Formula & Symmetry & System & Method & Bulk modulus B$_0$ [GPa] & measured \\
\hline
4H-SiC & - & under an applied pressure of 7.5 GPa & PET-OMAD-S (machine-learned potential) & 243 & SiC (4H, P63mc) at ambient pressure: bulk modulus 220 GPa (300 K) \\
tetragonal BaAl$_2$Se$_4$ (barium aluminum selenide) & I422 & - & PET-OMat-S+D3(BJ) (machine-learned potential) & 33 & - \\
cubic intermetallic RhIrAl$_2$ & Fm-3m & - & DFT (LDA) & 242 & - \\
rhombohedral intermetallic SrAgNiZn & R3m & - & MACE-MPA-0 (machine-learned potential) & 45 & - \\